First-principles data

PBEsol gives a Sn-on-Bi substitution (site 1 of 3) in a sheet of Bi3SbSe3Te3 (1 in 6) (remark: doubtful: the moment doesn't fit the electron count, so bands are partly filled on this k-mesh) a cell spin magnetic moment of 0.751 μB and a maximum local spin moment of 0.095 μB.

PBE+D3 gives a neutral N interstitial in InAlN2 [P3m1] (36-atom cell) a cell spin magnetic moment of 1 μB and a maximum local spin moment of 0.439 μB.